First-principles data

- LiYAlSi2 (Imm2), (100) surface, 4.0 Å film: DFT-PBE WF 3.41 eV
- ZrSnS<sub>2</sub>Se<sub>2</sub> (Pm, monoclinic), atomically thin sheet, 1 layer: optB88-vdW (remark: doubtful) WF 6.12 eV
- GaAlAsSb (R3m, rhombohedral), (11-20) surface plane, 6.3 Å film: PBEsol+D3(BJ) (remark: doubtful) WF 4.93 eV
- orthorhombic NiGe (Pnma), (100) surface, 10.6 Å film: DFT (LDA) WF 4.72 eV
- intermetallic AuIn<sub>2</sub>Sn<sub>2</sub> (C2/m, monoclinic), (001) surface plane, 19.1 Å film: DFT-PBE WF 3.96 eV
- magnesium copper arsenide (MgCuAs) (P4/nmm, tetragonal), (001) surface plane, 6.2 Å film: rev-vdW-DF2 WF 3.54 eV
- B2 MgSc (Pm-3m), (110) surface, 5.0 Å film: DFT (LDA) WF 3.64 eV
- intermetallic PdNi (R-3m, rhombohedral), (10-10) surface plane, 6.2 Å film: DFT-PBE WF 4.88 eV
- W<sub>2</sub>HfMoS<sub>4</sub>Se<sub>4</sub> (Pm, monoclinic), atomically thin sheet, 2 layers: DFT (LDA) (remark: doubtful) WF 5.89 eV
- platinum indium arsenide (Pt<sub>2</sub>InAs) (Pmn2<sub>1</sub>, orthorhombic), (100) surface plane, 3.7 Å film: r2SCAN+rVV10 WF 4.49 eV
- manganese selenide (MnSe<sub>2</sub>) (Pa-3, cubic), (001) surface plane, 5.8 Å film: DFT-r2SCAN (remark: not the ground state) WF 4.81 eV
- intermetallic CoFe (R-3m, rhombohedral), (10-10) surface plane, 4.3 Å film: DFT-PBEsol WF 4.69 eV
- ruthenium palladium germanide (RuPdGe<sub>2</sub>) (Pmn2<sub>1</sub>, orthorhombic), (010) surface plane, 17.4 Å film: DFT-r2SCAN WF 4.80 eV
- intermetallic Zr<sub>4</sub>PtZn (C2/m, monoclinic), (100) surface plane, 10.7 Å film: DFT (LDA) WF 4.06 eV
- Ni (Fm-3m), (110) surface, 6.2 Å film: DFT-PBE WF 4.53 eV [lab value: work function = 5.04 eV (fcc, single crystal, (110) face, photoemission)]
- PtPdGeSi (Pmn2<sub>1</sub>, orthorhombic), (100) surface plane, 5.4 Å film: DFT-PBE WF 4.61 eV
- intermetallic W<sub>2</sub>Re (Fmmm, orthorhombic), (001) surface plane, 19.8 Å film: revPBE WF 4.51 eV
- intermetallic Mn<sub>2</sub>CuSn (Ama2, orthorhombic), (100) surface plane, 8.6 Å film: rev-vdW-DF2 WF 4.60 eV
- zirconium tantalum carbide (ZrTa<sub>2</sub>C<sub>3</sub>) (I4/mmm, tetragonal), (001) surface plane, 6.8 Å film: DFT (LDA) WF 3.69 eV
- cobalt nickel silicide (CoNi<sub>2</sub>Si<sub>6</sub>) (Immm, orthorhombic), (001) surface plane, 22.6 Å film: RPBE WF 4.61 eV
- gold antimonide (AuSb<sub>2</sub>) (Pa-3, cubic), (001) surface plane, 13.6 Å film: DFT-r2SCAN WF 4.48 eV
- intermetallic MgHg<sub>2</sub> (C2/m, monoclinic), (001) surface plane, 6.8 Å film: DFT-PBE WF 2.80 eV
- bcc In, (110) surface plane, 10.7 Å film: DFT (LDA) WF 4.02 eV [lab value: In (phase not stated): work function = 4.12 eV (polycrystal or average over low-index faces)]
- TiSnS4 (P2/m), sheet, 1 layer: DFT-PBE (remark: doubtful) WF 6.31 eV